DFT (PBEsol) run on orthorhombic Nb₄VB₆ [Cmmm, #65] finished: energy of formation = -0.81 eV/atom
SevenNet-0 (machine-learned potential) run on CuZrF6 [P-3] (remark: doubtful: it includes the strain energy of another functional's geometry) finished: energy of formation = -2.70 eV/atom
DFT (PBEsol) run on rhombohedral ZrTa₃O₆ [R3̄, #148] finished: energy of formation = -2.73 eV/atom
MS-B86bl run on orthorhombic ScGeSe₃ [Cmc2₁, #36] (remark: doubtful: it includes the strain energy of another functional's geometry) finished: energy of formation = -0.89 eV/atom
optB88-vdW run on tetragonal NiAgIr₆ [P4/mmm, #123] finished: energy of formation = 0.27 eV/atom
TPSS run on rhombohedral Al₄AsSb₃ [R3m, #160] (remark: doubtful: it includes the strain energy of another functional's geometry) finished: energy of formation = -0.19 eV/atom
DFT (PBEsol) run on TiCu7 [P-6m2] finished: energy of formation = 0.03 eV/atom
DFT-LDA run on tetragonal Fe₅GaSn₂ [I4/mmm, #139] (remark: doubtful: it relaxed to a cell whose proportions differ from the given one's by over 8%) finished: energy of formation = 0.08 eV/atom
PET-OMAD-S (machine-learned potential) run on triclinic Cd₂Sn₂HgTe₅ [P1̄, #2], ordered, space group P1̄, 56% unlike pairs finished: energy of formation = -0.25 eV/atom
DFT (PBEsol) run on monoclinic Hf₂WCr₂Mo [C2/m, #12] (remark: doubtful: it includes the strain energy of another functional's geometry) finished: energy of formation = -0.11 eV/atom
DFT (PBEsol) run on orthorhombic HgCd₄S₃Se₂ [Imm2, #44] finished: energy of formation = -0.50 eV/atom
r2SCAN meta-GGA run on Pd5TlSb [P4/mmm] finished: energy of formation = -0.37 eV/atom